DFT results

According to r2SCAN, Au substituting for Hf in m-hafnium dioxide (net spin 0 μB at charge -1 and 1 μB at charge -2) has a generalized coordinate change ΔQ, charge states -1/-2 of 2.33 amu^½ Å and a maximum displacement of any atom between the q = -1 and q = -2 geometries of 0.16 Å.